compound & system & theory & remark & result \\
\hline
zincblende Al$_{0.83}$Sc$_{0.17}$N with 12.5% In cation substitution & σ = 0, single SQS configuration, Al$_{34}$Sc$_8$In$_6$N$_{48}$ & DFT-r2SCAN & not checked against measurements & lattice constant a 4.529 Å \\
pair of neutral S and Ta atoms in vacuum & lowest unrestricted SCF solution located & scalar-relativistic r2SCAN & - & ⟨S²⟩(R = 0.6 Å) 0.75; ⟨S²⟩(R = 0.7 Å) 0.75; ⟨S²⟩(R = 0.8 Å) 0.76; ⟨S²⟩(R = 0.9 Å) 0.75; ⟨S²⟩(R = 1 Å) 0.77; ⟨S²⟩(R = 1.1 Å) 0.79 \\
the aqueous cleavage of the Si-O bond of Si(OSi(OH)3)(OH)2-OSi(OH)3 (a cluster model of SiO2) by H3PO4 & 3 further explicit waters, etchant at 1 mol/L, associative path & r2SCAN-D4/SMD//B3LYP-D4 & this method missed its lab check; the change with temperature is unreliable & log10 of the per-bond transition state theory rate in s⁻¹ at 80 °C in 1 M etchant 2.8; log10 of the per-bond transition state theory rate in s⁻¹ at 160 °C in 1 M etchant 2.4 \\
OH-terminated α-cristobalite SiO$_2$(101) bearing 4.9 single Si–OH groups per square nanometer & Al atom (in C2H5Al; bonded to 2 C, and to 2 O of the surface) of the adsorbed product of the step O-AlMe2* + H → O-AlMe(CH2)* + H2 (earlier: AlMe3 monomer binds at O-H and loses Me as CH4), surface coverage 0.61 nm⁻² & HSE06 ΔSCF on r2SCAN+rVV10 geometries & its lab check passed, but had no case like this; its calibration, in a metal, may not carry over; the product may have lower forms & BE(Al 2p3/2) relative to E$_{vac}$ of the surface prior to adsorption (single-line experimental calibration) 79.22 eV \\
bcc W(110) under a thin melt-quenched SiO2 layer deposited with about 4 extra O atoms per nm² & layer loading 44 atoms per square nanometre, mean of 2 model structures, 114 Å² cell in plane & PBEsol with spin–orbit coupling + Boltzmann transport & the same calculation in r2SCAN missed its lab check; a learned potential made the layer & diffusivity of surface scattering, 1 - p (0 if perfectly specular) 0.654; surface-scattering contribution to the resistivity–thickness product per surface, thick-film limit, averaged over current directions 10.31 μΩ cm nm; Δρ·d per surface, thick-film limit, I ∥ [001] 12.33 μΩ cm nm; Δρ·d per surface, thick-film limit, I ∥ [1$\bar{1}$0] 8.29 μΩ cm nm \\
SiClF$_3$* → SiClF$_2$* + F* on the Si-terminated NbSi$_2$(10$\bar{1}$2) surface & - & r2SCAN+rVV10//rev-vdW-DF2 & not checked against measurements & reaction energy with each species adsorbed separately -0.34 eV \\
the gas-phase dissociation Zn(OSiMe3) → Zn + OSiMe3 & - & PBE0-D3(BJ)//ωB97X-D3(BJ) & not checked against measurements & bond dissociation energy (BDE) at 0 K 1.94 eV \\
hydroxylated m-ZrO$_2$($\bar{1}$11), bridging OH coverage 4.5 nm⁻² & full inhibitor layer of acetic acid (bound by AcOH + OH* → C2H3O2* + H2O), 1.33 nm² surface unit cell, packing density 4.5 molecules/nm² & ωB97M-V//r2SCAN+rVV10 & r2SCAN+rVV10 missed its lab check on layers' densities and losses & average reaction energy per molecule -0.89 eV; ΔE$_{rxn}$ for re-adsorbing the most weakly bound molecule -0.36 eV \\
gaseous MeNH2 & name: methylamine & binary-encounter-Bethe (BEB) theory on Hartree-Fock orbitals with an ωB97M-V threshold & not checked against measurements & electron impact energy at maximum σ$_{ion}$ 78 eV \\
amorphous indium gallium zinc oxide with an atomic ratio of In:Ga:Zn = 1:3:2 & In atom (neighbours O at 2.18, 2.24 and 2.29 Å; H at 1.86 Å; nearest metal Zn at 2.68 Å; 1.86 Å from the defect) at an O vacancy holding one H (charge -1; as H on metal; the missing O was bonded to 2 In, 1 Ga and 1 Zn; nearest metals In at 2.0 Å, In at 2.2 Å, Ga at 2.2 Å, Zn at 2.3 Å and Ga at 3.5 Å) & DFT-r2SCAN & not checked against measurements; a learned potential made the glass; metals trap two of the electrons, and in HSE06 such forms are almost never as stable as charge +1; without the cell's charged background, about 0.2 eV higher per unit of positive charge; with the core hole its sign may differ & initial-state indium 1s core-electron binding energy minus its mean value in the film without defects 0.77 eV; defect-induced initial-state shift in the In 1s binding energy of the same atom 0.52 eV \\
Ru monomer on Ta(110) with a quarter of the first-layer atoms replaced by Au & - & RPBE & not checked against measurements; the added element's arrangement is assumed & E$_a$ for hopping along the fast-diffusion direction 1.221 eV; barrier for replacement of a surface-layer atom by the adatom (exchange process) 0.594 eV \\
mono-H-terminated Si(111), one H per top-layer Si & etch step (*Si)SiI3 + I(g) → *Si• + SiI4(g) (I• breaking the last Si-Si back bond), surface area of 1.15 nm² per cell & r2SCAN+rVV10 & without the halogen atom's spin-orbit coupling & zero-point correction to the adsorption energy before reaction 0.01 eV; reaction ZPE change, ΔZPE_rxn (separated products minus separated reactants) 0.00 eV \\